Computed values

We ran rev-vdW-DF2 on TiPtSe4 (space group P2/m) (on the lattice of HfPtSe4) and found that its N(E) within ~0.2 eV of EF is 0.306 states/eV per atom. When Ta2NbN3 (space group P-62m) (-1% biaxial strain in the (0001) plane) is calculated with PET-MAD-S 1.6 (machine-learned potential), the ΔE vs. the undeformed cell is 4.567 meV/atom and the mean biaxial stress (tension positive) is -6.942 GPa. When cubic MoRh3 (space group Pm-3m) is calculated with DFT (PBEsol), the E_f is -0.2 eV/atom. When orthorhombic ordered TiGe0.5Si1.5 (space group Amm2) is calculated with MACE-MPA-0 (machine-learned potential), the E_f is -0.3 eV/atom. We ran DFT (PBE) on tetragonal HfZr2SiO8 (space group I-4) (+3% shear deformation between [001] and [100]) and found that its mean distance to the closest neighbouring atom is 1.892 Å, its shortest Hf–neighbor distance in the first coordination shell is 2.017 Å and its d_max from Hf to its first coordination shell is 2.039 Å. We ran PET-MAD-S 1.6 (machine-learned potential) on In4Ga2Sb3As3 (space group Cm) and found that its ΘD (elastic) is 230.8 K. When cubic LaAlO3 (+1.6% equibiaxial strain in (001), other strain components zero) is calculated with DFT (PBE) (remark: doubtful), the hole eff. mass (directional harmonic avg.) is 0.928 m₀. When orthorhombic WFe (space group Cmmm) (uniaxial [001] strain of +1%) is calculated with revPBE, the N(E) within ~0.4 eV of EF is 0.733 states/eV per atom and the maximum spin magnetic moment on a single atom is 2.081 μ_B.